First-principles data

* amorphous InGaZnO4, Ga atom (bonded to 4 O; 2.89 Å from the defect) at an O vacancy (charge +2; the missing O was bonded to 2 In, 1 Ga and 1 Zn; nearest metals In at 2.3 Å, In at 2.3 Å, Zn at 2.5 Å, Ga at 2.9 Å and Ga at 3.2 Å): r²SCAN (remark: such values missed their lab check; a learned potential made the glass) gallium-71 quadrupolar coupling C_Q 28.2 MHz, quadrupolar asymmetry parameter η$_{Q}$ 0.69
* amorphous SiO$_{2}$ with 4.1 OH/nm², W(CO)6 adsorbed on a full inhibitor layer of (dimethylamino)trimethylsilane (bound by SiMe3(NMe2) + H* → SiC3H9* + C2H7N; 2.8 per nm²), less one molecule per cell,, at a gas pressure of 10 Pa, in a 1.45 nm² simulation cell: transition-state theory on optB88-vdW//r2SCAN+rVV10 (remark: not checked against measurements; one patch of a glass that a learned potential made; the slab has a lower form; with estimated vibrations) log10 of the equilibrium site occupancy (fraction of sites) by the intact molecule at 250 °C, neglecting reactions -5.8